First-principles data

K2Be2AsP (P-6m2), Te substituting for As, 1 in 4; r2SCAN meta-GGA (remark: doubtful: it includes the strain energy of another functional's geometry); energy of substitution: 0.83 eV
rock-salt ScC (Fm-3m), (001) surface, 13.9 Å film; r2SCAN meta-GGA; electronic DOS in a window of about ±0.2 eV centered on the Fermi energy: 0.757 states/eV per atom